Task: estimate the r2SCAN result for dissolved Cu in RhSi in Pnma (rich limits set by the pure elements or spontaneous vacancies, ignoring other compounds) (remark: this method missed its lab check; this route is in doubt).
Answer: equilibrium E_a for Rh-vacancy-assisted diffusion from the ground-state site, Rh-rich 6.44 eV and Si-rich equilibrium activation enthalpy of diffusion via V_Rh, with its most stable site as the zero of energy 3.90 eV

Task: estimate the ωB97M-V/C-PCM//B3LYP-D4 result for wet-etch cleavage of the Si-O bond of Si(CH2SiH3)(OH)2-OSiH3 by HF2⁻ in water (cluster stand-in for a low-k film or silane monolayer) (3 further explicit waters, etchant at 1 mol/L, associative path) (remark: this method missed its lab check).
Answer: ΔG‡(25 °C, largest rise from reactants or any earlier minimum) 56.9 kJ mol⁻¹ and base-10 logarithm of the per-bond Eyring rate in s⁻¹ at 25 °C and an etchant concentration of 1 mol L⁻¹ 2.8